First-principles data

ωB97M-V/C-PCM//B3LYP-D4 predicts that HF-mediated Si–N bond cleavage in the Si(NH₂)₂F-NHSiH₃ cluster model of SiN_x in water (2 additional explicit water molecules, 1 M etchant, associative mechanism) (remark: this method missed its lab check; the vibrations don't confirm a saddle) has a G_rel of the 5th TS (Si-N bond scission, T = 25 °C, referenced to separated reactants) of -29.4 kJ mol⁻¹.